Crystal, Symmetry, System, Functional, Remark, Result
"breaking of the silicon-oxygen (Si-O) bond of Si(CH2OH)(OH)2-OSiH3, a cluster model of a low-k film or a silane monolayer, by the F⁻ anion in water", -, "3 added explicit waters, c(etchant) = 1 mol/L, along the associative path", ωB97M-V/C-PCM//B3LYP-D4, this method missed its lab check, complexation free energy at 25 °C (reactant complex minus separated reactants) 6.2 kJ/mol; Gibbs free energy of the first transition state (Si-F bond formation) relative to the separated reactants at 25 °C 28.2 kJ/mol; Gibbs energy of the addition intermediate at 25 °C measured from the isolated reactants 13.4 kJ/mol; Gibbs free energy of TS2 (Si–O bond cleavage) relative to the separated reactants at 25 °C 50.4 kJ/mol; ΔG of the product complex vs. separated reactants (25 °C) 22.3 kJ/mol
"HfO2(-111) (monoclinic, fluorinated, F coverage 18.3 nm⁻²)", -, "Hf atom (bonded to 4 N, and to F of the surface) of intact adsorbed Hf(NEtMe)4, coverage 0.76 × 10¹⁴ cm⁻²", HSE06 ΔSCF on r²SCAN+rVV10 geometries, "its lab check passed, but had no case like this; the surface is metastable, as it has a lower form; a bond of the surface opens; less sure for a transition metal in a compound", EB(Hf 4f7/2) − EB(substrate Hf 4f7/2) -2.25 eV
α-Al2O3, -, "gallium–vacancy complex (Ga(Al)–V(Al)), charge -1, spin 1, about C1 symmetry, nucleus: Ga with 6 O at 1.81 to 2.19 Å, part of the defect, 6.56 Å from the atom with the most spin", HSE06, the isotropic part lacks core polarization, gallium-69 hyperfine parameter along the principal axis of weakest coupling -1.09 MHz; ⁶⁹Ga principal hyperfine coupling constant (second largest in magnitude) -1.47 MHz; gallium-69 hyperfine parameter along the principal axis of strongest coupling -1.59 MHz
Si–C bond cleavage in the low-k organosilicate cluster model Si(OH)F2–CH3 by F⁻ with NH4⁺ in aqueous solution, -, "3 more waters included explicitly, 1 mol dm⁻³ etchant with its components already associated, proceeds associatively", LC-ωPBE-D3(BJ)/SMD//B3LYP-D4, this method missed its lab check, "Gibbs free energy of the third intermediate (adduct) relative to the separated reactants at 25 °C 62.8 kJ/mol; Gibbs energy of the fourth transition state relative to the separated reactants (Si-C breaks and H transfer, 25 °C) 154.4 kJ/mol; ΔG of the product complex vs. separated reactants (25 °C) -87.5 kJ/mol"
bare Cu(111), -, "surface Cu atom (bonded to 9 Cu, and to O of the adsorbate; 0.1 Å above the adsorbate-free surface's top heavy atom) beside intact adsorbed SiMe3(OH), coverage 1.14 per nm²", PBEsol ΔSCF on r²SCAN+rVV10 geometries, "its lab check passed, but had no case like this", Cu 2p3/2 core-level binding energy relative to EF (calibrated against one experimental peak) 932.42 eV; EB(Cu 2p3/2) − EB(substrate Cu 2p3/2) -0.39 eV
otherwise H-passivated (110) surface of Si, -, "gain peak (mostly the symmetric Sn-H stretch of SnH3 bonded to Si) in the infrared difference spectrum (after less before, reacting groups only, field normal to the surface, 20 cm-1 line width) of the step SnH4(g) → SnH3* + H* (at two bonded surface atoms (bare Si and bare Si)), cell area 1.3 nm²", r²SCAN+rVV10, the product may have lower forms, harmonic frequency ω 1891 cm-1
individual Mg atom on the (110) surface of Al, -, -, RPBE, the same calculation in r2SCAN+rVV10 missed its lab check on metal adatoms, adsorption energy relative to the free atom (negative = bound) -1.332 eV
β-Si3N4 (10-10) facet functionalized with NH2 at 4.5/nm² and NH at 4.5/nm², -, "C atom (bonded to 3 H and In; C-In 2.21 Å; one of 2 alike) of intact adsorbed InMe3, coverage 0.76 × 10¹⁴ cm⁻²", r²SCAN+rVV10, -, C-H bond distance 1.09 Å; z − z(top heavy atom of the adsorbate-free surface) 1.0 Å
the aqueous cleavage of the Si-O bond of Si(OH)3-OAs(OH)2 (a cluster model of arsenic-doped oxide) by water (helped by NH3), -, "3 further explicit waters, etchant at 1 mol/L, associative path", r²SCAN-D4/SMD//B3LYP-D4, this method missed its lab check, complexation free energy at 25 °C (reactant complex minus separated reactants) -3.5 kJ/mol; free energy of TS1 (Si–O formation with H transfer) relative to the isolated reactants at 25 °C 42.2 kJ/mol; Gibbs energy of the addition intermediate at 25 °C measured from the isolated reactants 30.9 kJ/mol; Gibbs free energy of TS2 (Si–O bond cleavage) relative to the separated reactants at 25 °C 42.1 kJ/mol; ΔG of the product complex vs. separated reactants (25 °C) -1.6 kJ/mol
Ge(111)–Cl (one Cl per surface Ge) after uptake of 2.4 O per nm², -, "reaction O(g) → O(surface), 1.25 nm² surface cell", HSE06//r²SCAN+rVV10, "r2SCAN+rVV10 missed its lab check on metals; a rebuilt layer, which a real surface needn't reach", "integral reaction energy at this coverage, averaged from zero coverage -4.42 eV"
amorphous In-Ga-Zn-O (In:Ga:Zn = 1:1:4), -, "Zn atom (bonded to 4 O; 2.53 Å from the defect) at interstitial H (charge -1; as a hydroxyl; nearest metals Zn at 2.5 Å, Zn at 2.7 Å, Zn at 2.8 Å, Zn at 2.8 Å and Ga at 3.0 Å)", HSE06 on r²SCAN geometries, "such values missed their lab check; a learned potential made the glass; metals trap two of the electrons, and in HSE06 such forms are almost never as stable as charge +1", nuclear quadrupole coupling constant C_Q of ⁶⁷Zn 47.9 MHz
GaAs, -, "gallium–sulfur complex (Ga(As)–S(As)), charge 0, spin 1/2, about C1 symmetry, nucleus: As with 4 Ga at 2.45 to 2.49 Å, 3.94 Å from the atom with the most spin", HSE06, sensitive to the k-mesh, Voronoi spin population of the atom 0.065 electrons; s-orbital spin population in the atom's PAW sphere 0.003 electrons; p-projected spin magnetization within the atom's PAW sphere 0.033 electrons; atomic d spin population ρd (PAW sphere) 0.001 electrons
O-site F dopant in amorphous InGaZnO (In/Ga/Zn = 1/4/1), -, "averaged across sites, EF at the CBM, relative to half the F2 and half the O2 energies", HISS, a learned potential made the glass; not checked against measurements, charged-state formation energy (q = +1) -0.06 eV
cubic Rh, No. 225, "(111) cleavage with Sb replacing Rh atoms at the fracture plane, 4.0 Sb atoms/nm² (1 per 4 primitive surface cells), charge-neutral supercell, cleaved between atomic layers 2.19 Å apart", PBEsol on rescaled r²SCAN geometries, the same calculation in r2SCAN missed its lab check, "change in relaxed cleavage energy per antimony atom (energy of segregation from the crystal to the cleaved surface, negative means embrittlement) -1.58 eV; relative change in relaxed work of separation with respect to the pure crystal -20.8 %"
Ga2O3 in the amorphous phase, -, "O atom (bonded to 3 Ga; 3.39 Å from the defect) at an O vacancy (charge 0; the missing O was bonded to 3 Ga; nearest metals Ga at 1.6 Å, Ga at 1.8 Å, Ga at 2.1 Å, Ga at 3.1 Å and Ga at 3.3 Å)", r²SCAN, not checked against measurements; a learned potential made the glass; with the core hole its sign may differ, O 1s BE shift (initial state only) vs. mean O BE of the defect-free film -0.06 eV; initial-state O 1s core-level binding energy shift relative to the same atom in the defect-free structure 0.10 eV
GeO2 glass, -, "reaction Ge-O + HCl → Ge-Cl + H-O of one molecule with one Ge-O bond, one 1.75 Å bond taken as typical, in a 126° Ge–O–Ge linkage with 4 O on the attacked Ge and 2 Ge on the leaving-group O, once the product has formed", r²SCAN+rVV10, a learned potential made the glass, Bader charge on the attacked Ge atom 2.38 e; Bader charge q(O) of the leaving atom -1.21 e; Bader charge of the molecule-derived Cl -0.48 e; partial charge (Bader) on the transferred H 0.64 e
the reaction CH3OH* → CH3* + OH* on Ru(10-15) precovered with 1.8 PhEt per nm², -, "1.69 nm² cell, PhEt: ethylbenzene", RPBE//rev-vdW-DF2, "the clean surface was searched harder than the layer; only an estimate, as no saddle converged; the clean surface's cell may differ in width", ΔETS relative to the clean surface (gas-phase reference for both) 0.59 eV
"ScF3(100), fivefold site", -, "reaction Sc(OH)2* + F* → Sc vacancy + ScF(OH)2(g) at a top Sc atom (originally bonded to 5 F), 1.62 nm² surface cell", rev-vdW-DF2//r²SCAN+rVV10, not checked against measurements; includes a rearrangement of the surface; the vacancy's form may be peculiar to r2SCAN+rVV10, E_des(etch product) 5.28 eV
AuSn, P63/mmc, "NiAs-type structure, in tension along [0001], other stresses relaxed", RPBE, not checked against measurements, critical engineering strain εc at peak tensile stress 6.2 %
2H-MoTe2 (P63/mmc) with Zr on 4.17% of the Mo sites (5.4×10²⁰ cm⁻³), -, "bulk layered crystal, periodic array of neutral dopants, at the undoped r2SCAN+rVV10 lattice, site symmetry mm2, no spin-orbit coupling", LAK on r²SCAN+rVV10 geometries, "not checked against measurements; another form is close in energy, and other methods may prefer it; the valence band edge is ill-defined", "ΔE_VBM (doped − undoped, lowest sublevel, minority spin) -0.309 eV; minority-spin spectral weight of the lowest level of the split valence band edge 16 %; energy shift on doping of the second-lowest component of the split valence band maximum in the minority-spin channel -0.149 eV; share of the valence-band-edge spectral weight in its second-lowest split component (minority spin) 8 %; doping shift of the third-lowest component of the split valence band edge, minority spin 0.035 eV; relative spectral weight of the third-lowest level of the split VB edge, minority spin 31 %"
amorphous In-Ga-O with In:Ga = 3:1, -, "O atom (bonded to 3 In; to 3 In and 1 Ga without the defect; 2.90 Å from the defect) at an O vacancy (charge 0; the missing O was bonded to 4 In; nearest metals In at 1.7 Å, In at 2.3 Å, In at 2.6 Å, In at 2.7 Å and Ga at 2.9 Å)", LAK on r²SCAN geometries, such values missed their lab check; a learned potential made the glass; it may ionize in a larger cell, ¹⁷O QCC (C_Q) -2.95 MHz
reaction MoHCp(CO)3* → MoHCp(CO)2* + CO* on Mo(110) precovered with 1.7 (Cp) per nm², -, surface cell area 1.75 nm², RPBE//rev-vdW-DF2, an adsorbed state may be short-lived; it may split as it lands; an earlier saddle may be higher, reaction barrier measured from the adsorbed reactant 0.11 eV
bond scission in MoF3* yielding MoF2* + F* on hexagonal MoSi2(10-11) terminated by Si atoms, -, -, RPBE//rev-vdW-DF2, the surface itself rearranges; a bond is so stretched that an adsorbate may be little more than its pieces; the saddle has no imaginary mode on a rigid slab; the path may not begin at the reactant's pose, reaction barrier measured from the adsorbed reactant 0.12 eV
HfZrO4, No. 65, interstitial cobalt, DD-RSH-CAM, a lower state may be missing; this method missed its lab check, q_max (stable charge states) 3 e; lower limit of the stable charge states -1 e